## (101) surface of α-cristobalite SiO$_2$ with a single-silanol density of 4.9 nm⁻², etch step (*O)3SiF + HF(g) + H2O(g) → (*O)2SiF2 + *OH + H2O(g) (HF breaking the Si-O back bond, with H2O as the proton's relay; biaxially strained by -4%), computational cell spanning 1.50 nm² in the surface plane
r2SCAN+rVV10 results
ZPE correction to the activation energy from the adsorbed state: -0.05 eV
ΔE$_{ZPE}$ of the transition state vs. separated reactants: 0.14 eV
ΔE$_{ZPE}$ (coadsorption of both molecules, before reaction): 0.18 eV
ZPE contribution to the overall reaction energy (reactants and products both separated): 0.10 eV

## amorphous Si3N4 with 4.3 NH2 and 4.3 NH per nm², reaction N-H* + SiH3(NiPr2) → N-SiH3* + HNiPr2 (first ligand exchange), calculated in a cell of 1.16 square nanometers
r2SCAN+rVV10 results
remark: one patch of a glass that a learned potential made
zero-point energy correction to the activation barrier from the adsorbed state: -0.12 eV
change in zero-point energy from the separated reactants to the transition state: -0.10 eV
ZPE contribution to the adsorption energy of the intact reactant: 0.02 eV